DFT results

compound & case & functional & remark & result \\
\hline
Co(CH3CH(CH3)NC(CH3)NC(CH3)CH3)(iPr-amd) adsorbed on Co/Si-terminated CoSi(100) & iPr-amd: N,N'-diisopropylacetamidinate & rev-vdW-DF2 & some starts fell apart, so it may be short-lived & maximum Co–N bond distance in the adsorbate 1.94 Å; maximum C–N bond distance in the adsorbate 1.50 Å \\
Co(CH3N(CH2)CH2CH2N(CH3)CH3) adsorbed on Al/Co-terminated CoAl(110) & - & rev-vdW-DF2 & - & maximum Co–N bond distance in the adsorbate 2.21 Å; maximum C–N bond distance in the adsorbate 1.54 Å; intramolecular C–C bond length of the adsorbed species 1.52 Å \\